Simulation summary

crystal	space group	case	method	remark	result
5-atom iridium cluster on the (100) surface of copper	-	lowest-energy structure found, unreacted with the surface	GGA-PBEsol	the same calculation in r2SCAN+rVV10 missed its lab check; a larger cell may hold a lower, longer shape	binding energy per atom against isolated adatoms (positive if bound) 1.07 eV; energy to detach one atom as an isolated adatom 1.25 eV; energy per atom relative to the bulk metal 1.57 eV; binding energy per atom against free atoms (positive if bound) 6.81 eV
InN	-	substitutional As on the In site (As_In)	r2SCAN with HSE06 band edges	a further charge may be stable; this method missed its lab check	highest stable charge 2 e; lowest stable charge 0.00 e
adatom of Se on the Se face on free-standing monolayer WSSe (Janus 2H)	-	-	r2SCAN+rVV10	-	most stable charge with Fermi level in mid gap 0.00 e
elementary step Al(CH₃)₃Br* → Al(CH₃)₃* + Br* at the Al/Sc-terminated (111) surface of Al₃Sc	-	-	harmonic transition-state theory on rev-vdW-DF2	this method missed its lab check on barriers; an adsorbate has partly split	log10 of the forward rate constant in s⁻¹ (200 °C) 11.8; log10 of the forward rate constant in s⁻¹ (300 °C) 12.0; log10 of the forward rate constant in s⁻¹ (400 °C) 12.0
free-standing (001) slab of polar orthorhombic (Pca21) ZrO₂ with 6 cation layers	-	1×2 slab, polar direction c, coverage of 2 OH⁻ (positive face) and 2 H⁺ (negative face) per 53 Å² cell, 1 substitutional Si per cell on the Zr sublattice in the positive face's first cation plane	one-shot HSE06 on r2SCAN+rVV10 orbitals and geometries	not checked against measurements; sensitive to the arrangement of H; the k-mesh can miss a band edge	ionisation energy (polarization's positive face) 7.51 eV; ionisation energy (polarization's negative face) 6.64 eV; electron affinity (polarization's positive face) 2.16 eV; electron affinity (polarization's negative face) 1.29 eV; calculated band gap (counting any surface states) 5.34 eV
cerium-doped Hf₀.₅Zr₀.₅O₂ in the polar Pca2_1 phase, Ce on 12.5% of cation sites	-	(001) thin film under 0% biaxial strain, one quasirandom Hf₁₄Zr₁₄Ce₄O₆₄ supercell	r2SCAN+rVV10	not checked against measurements	lattice constant a 5.289 Å; lattice constant b 5.093 Å; lattice constant c 5.123 Å
Mo₃Al	Pm-3n	F at a vacancy trap on the Mo sublattice, F coordinated by 1 Al and 2 Mo	r²SCAN	not checked against measurements	binding energy of interstitial F to the vacancy (positive if they attract, without zero-point energy) 3.13 eV; binding energy of interstitial F to the vacancy (positive if they attract, with zero-point energy) 3.17 eV
the reaction MoH(NH2)Cp2* + H* → Mo(NH2)Cp2* + H2* on Mo/N-terminated β-Mo2N(001)	-	-	optB88-vdW//rev-vdW-DF2	this method puts whole depositions too far uphill	reaction energy (each species adsorbed separately) 0.32 eV
elementary step BBr₃* + * → BBr₂* + Br* on Mo(110)	-	-	harmonic transition-state theory on optB88-vdW//rev-vdW-DF2	the same calculation in rev-vdW-DF2 missed its lab check on barriers; the saddle is mainly another motion than the bond's breaking; a reactant or product has no intact minimum	log10 of the forward rate constant in s⁻¹ (200 °C) 11.9; log10 of the forward rate constant in s⁻¹ (300 °C) 12.0; log10 of the forward rate constant in s⁻¹ (400 °C) 12.1; log10 of the reaction probability per collision from the gas (300 °C) 0.0
ordered Hf₀.₅Zr₀.₅O₂	P-1	Cu at an interstitial site (Cuᵢ), atomically ordered alloy	r²SCAN	-	distance from the Cu atom to its nearest neighbour, O (charge +3) 1.83 Å; distance from the Cu atom to its nearest neighbour, O (charge +2) 1.92 Å; distance from the Cu atom to its nearest neighbour, O (charge -1) 1.95 Å
clean Si(001)-2×1	-	band of the bend of SiH bonded to two Cl and Ge (the lower in wavenumber of 2 such; one mode per cell) at the reacting site after the step SiH2Cl2(g) → SiHCl2* + H* (at the two atoms of one dimer (bare Ge and bare Ge)), 2.4 nm² cell	r2SCAN+rVV10	the product may have lower forms	harmonic wavenumber 735 cm-1; harmonic wavenumber with D in place of H 560 cm-1
single hydrogen atom at an oxygen vacancy site in a-InGaZnO₄	-	total charge 0, r(H–Ga) = 1.63 Å, r(H–Zn) = 1.77 Å, r(H···O) = 2.70 Å to the nearest O	r²SCAN	a learned potential made the glass	Bader charge of H -0.43 e